First-principles data

When gaseous Pt(OH)2 (name: dihydroxoplatinum) is calculated with PBE0-D3(BJ)//ωB97X-D3(BJ) (remark: not checked against measurements; a ground state's spin is unsure), the ionisation energy (vertical) is 9.63 eV, the adiabatic IP is 9.54 eV, the vertical electron affinity is 2.14 eV and the adiabatic electron affinity (AEA) is 2.38 eV.

We ran ωB97M-V//ωB97X-D3(BJ) on the gas-phase dissociative ionization e⁻ + Si(OH)2(OEt)2 → Si(OH)2(OEt) + OEt⁺ (rearranged) + 2 e⁻ (remark: not checked against measurements) and found that its thermodynamic threshold energy at 0 K is 11.59 eV.

When a-In-Ga-Zn-O (In:Ga:Zn = 1:1:2) containing an H_i defect (simulation cell of 162 atoms, sample ID 7) is calculated with HISS + transition-state theory with r2SCAN prefactors (remark: a learned potential made the glass; the activation energy is too high, to judge by measurements; corrected for the glass's own relaxation), the log10(D [cm²/s]) (q = +1, T = 100 °C) is -17.6, the log10(D [cm²/s]) (q = +1, T = 200 °C) is -14.1, the log10(D [cm²/s]) (q = +1, T = 300 °C) is -11.9 and the log10(D [cm²/s]) (q = +1, T = 400 °C) is -10.4.

When the gas-phase reaction AlCl2(NCO) → AlCl2 + NCO is calculated with a collision-limit estimate on ωB97M-V//PBE0-D3(BJ) (remark: not checked against measurements), the upper-bound log10 k(p→∞) at 200 °C, with k in s⁻¹ is -37.3, the upper-bound log10 k(p→∞) at 300 °C, with k in s⁻¹ is -27.5 and the upper-bound log10 k(p→∞) at 400 °C, with k in s⁻¹ is -20.7.

We ran HSE06 on O vacancy close to the Si(001)/HfO2 interface (defect 3.8 Å deep in amorphous HfO2 from its interface (no. 1) with the top surface of (001)-oriented Si, at a site bound to 4 Hf) (remark: one site in one model; one charge is only metastable; not converged with the cell's size; a lower structure may be missing; this method missed its lab check; includes rebonding) and found that its configuration coordinate displacement ΔQ for the +2/0 transition is 9.7 amu^½ Å.

When adsorbed NH on the (211) surface of iridium (A = 1.09 nm²) is calculated with r2SCAN+rVV10//rev-vdW-DF2 (remark: at best metastable in rev-vdW-DF2), the adsorbate formation energy averaged over the layer, 12.8 nm⁻², with chemical potentials set by NH3(g) and H2(g) is 0.51 eV.

We ran r2SCAN-D4//ωB97X-D3(BJ) on the gas-phase DEA reaction SiH2(CF3) + e⁻ → SiH(CF3) + H⁻ (remark: not checked against measurements) and found that its thermodynamic threshold energy at 0 K is 2.42 eV.

When COOH on the Al-terminated (001) surface of θ-phase CuAl2 is calculated with rev-vdW-DF2 (remark: this method missed its lab check), the ΔE_form with H2O, CH4 and H2 gases as the energy reference is 1.13 eV.

We ran HSE06 (relaxed in HSE06) on N on O's site in amorphous In-Ga oxide (In:Ga = 1:1) (at an O site originally bonded to Ga at 1.82 Å, In at 2.03 Å, Ga at 2.11 Å) (remark: a learned potential made the glass; not checked against measurements, and a related check on crystals missed; one site in one model; includes a lasting rearrangement of the glass) and found that its effective U of the defect is -0.52 eV.

We ran r²SCAN on Al-substituted Si3Ge (P-4m2, 2.08% of Si atoms replaced, dopant density 7.5×10²⁰ cm⁻³) (ordered alloy, periodic array of neutral dopants, site beside 2 Si and 2 Ge, at the undoped r2SCAN lattice, site symmetry mm2, no spin-orbit coupling) (remark: not checked against measurements; another form is close in energy, and other methods may prefer it) and found that its energy of the conduction valley at 0.33 of the way from Γ to Z relative to the band edge (undoped host) is 0.189 eV and its change on doping in the energy of the conduction valley at 0.33 of the way from Γ to Z relative to the band edge is 0.002 eV.

We ran transition-state theory on rev-vdW-DF2//r2SCAN+rVV10 on tricarbonyl(1,3-cyclohexadiene)ruthenium adsorbed on a full inhibitor layer of acetic acid (bound by AcOH + OH* → C2H3O2* + H2O; 0.7 per nm²) on methylated amorphous SiO2 with 2.8 × 10¹⁴ Si-CH3/cm² and 1.4 × 10¹⁴ OH/cm² (SiOCH model) (surface cell area 1.45 nm², p = 10 Pa) (remark: not checked against measurements; one patch of a glass that a learned potential made; the slab may have a lower form; with estimated vibrations) and found that its log10 of the equilibrium fractional coverage by the intact molecule at 250 °C, ignoring reactions is -10.1.

We ran DD-r2SCAN on the fluorine interstitial neighboring the fluorine interstitial (F_{i}–F_{i}) in wurtzite gallium(III) nitride (most stable configuration of each charge state) (remark: not checked against measurements) and found that its lowest diagonal component of the elastic dipole tensor in its principal axes, for charge state -1 and a Fermi level at the valence band edge (positive if it swells the crystal) is 13.4 eV, its middle eigenvalue of the elastic dipole tensor, charge state -1, EF at the valence band maximum (positive for lattice expansion) is 15.0 eV and its maximum eigenvalue of the elastic dipole tensor Pij for q = -1 and EF = E_VBM (positive = expansive) is 33.0 eV.